r2SCAN+rVV10 run on otherwise clean Si(001)-2×1, calculated in a cell of four dimers, reaction H* + H* → H2(g) (recombinative desorption) at the two atoms of one dimer (Si-H and Si-H), 1.18 nm² cell (remark: this method missed its lab check on barriers) finished: forward activation energy = 2.47 eV, E_a,rev (from adsorbed products) = 0.44 eV